Computed values

ReWSe₄ (P-6m2, No. 187) by PBE+D3(BJ) -> crystallographic density Dx 9.665 g/cm^3, mean NN distance 2.530 angstrom, a-axis length 3.279 angstrom, unit-cell parameter c 12.66 angstrom, mean bond length between the Re site and its 6 nearest neighbours 2.522 angstrom
PtCu₂Al₃ (P4/mmm, No. 123) by PBEsol -> ΔEf -0.46 eV atom⁻¹
PbSiP₂ (R3m, No. 160), under an applied pressure of 1 GPa by rev-vdW-DF2 -> calculated E_gap 0.00 eV
ordered GaTe₀.₆S₀.₄ (I4/mmm, No. 139) by PBE+D3(BJ) -> electronic density of states near the Fermi level (within about 0.2 eV) 0.351 states/eV per atom
LaYAl2O6 (Imm2), +5.4% shear strain between [001] and [100] by PBE -> calculated E_gap 4.14 eV
NbVC₂ (R-3m, No. 166) by PBEsol -> V/N 9.9 A^3/atom
Au2PdAg (F-43m) by r2SCAN -> electronic density of states near the Fermi level (within about 0.2 eV) 0.270 states/eV per atom, average Fermi velocity 9.803 10⁵ m/s
In₂Al₂P₃As (Amm2, No. 38) by PBEsol -> V/N 23.4 A^3/atom
wurtzite Si₀.₅Ge₀.₅, -2.25% uniaxial deformation along [1-100] by GFN1-xTB (tight binding) -> V/N 22.9 A^3/atom
BiSbSe3, sheet by revPBE -> conduction band minimum below the vacuum level 4.82 eV
ScN (P6₃mc, No. 186), using the InN cell parameters by PBEsol -> c33 128.4 GPa, c44 58.21 GPa, isotropic Poisson ratio (VRH) 0.280, polycrystalline longitudinal elastic wave velocity vl 7.332 km s⁻¹, polycrystalline transverse sound velocity 4.053 km s⁻¹, elastic Debye temperature θD 539.2 K [experiment: unstrained ScN (Fm-3m): Debye temperature 721 K]
Pb₂HfSnO₆ (P4/mmm, No. 123), under an applied pressure of 4 GPa by PBEsol -> V/N 13.4 A^3/atom
Zn₆GaAl₃O₁₂ (Cm, No. 8), +1% equibiaxial strain in (001) by mBJ -> calculated E_gap 3.07 eV
W₃VS₄Te₄ (Pm, No. 6) by vdW-DF-C09 (remark: doubtful: it includes the strain energy of another functional's geometry) -> ΔEf -0.52 eV atom⁻¹
KLaSn₂O₆ (I-42m, No. 121) by vdW-DF-cx -> calculated min. direct gap 1.500 eV
ScGaAl₂N₄ (Cm, No. 8), under an applied pressure of 10 GPa by PBEsol -> hole conductivity effective mass (directional harmonic mean) 1.985 m₀
CuSe (P4₂/mmc, No. 131) by PBEsol -> electronic density of states near the Fermi level (within about 0.2 eV) 0.340 states/eV per atom, average Fermi velocity 7.588 10⁵ m/s, c11 106.0 GPa, c12 28.66 GPa, c13 65.86 GPa, c33 171.9 GPa
ordered Sn₀.₅Ge₀.₅Te (Cm, No. 8) by r2SCAN -> crystallographic density Dx 6.072 g/cm^3, mean NN distance 2.908 angstrom, a-axis length 23.73 angstrom, unit cell dimension b 4.330 angstrom, unit-cell parameter c 7.516 angstrom, ∠(a, c) of the conventional cell 108.4 degrees
BaPbSr₂Hf₄O₁₂ (I4/mmm, No. 139), -0.5% equibiaxial strain in (001) by PBEsol -> CBM effective mass 0.73 m₀
ZrTaW2Si8 (C222), -3% uniaxial strain along [100] by r2SCAN -> calculated E_gap 0.00 eV
BaAl₂HfO₆ (R32, No. 155) by SevenNet-l3i5+D3(BJ) (machine-learned potential) (remark: without LO-TO splitting) -> highest phonon wavenumber at q = 0 (without LO–TO splitting) 740 cm⁻¹
TiMoH (Cm), -0.8% biaxial strain in the (100) plane by MACE-MPA-0 (machine-learned potential) -> E_strained − E_unstrained 1.465 meV per atom, average of the two in-plane principal stresses (tension taken as positive) -2.487 GPa
Al₃PAs₂ (I-4m2, No. 119), ε = +2.25% along [100], all other strain components zero by PBEsol -> E_strained − E_unstrained 4.673 meV per atom, uniaxial stress (tension positive) 3.007 GPa
orthorhombic LaScO₃, +1.5% uniaxial deformation along [001] by PBEsol -> maximum first-shell bond length around lanthanum 2.883 angstrom, average transverse strain -0.485 %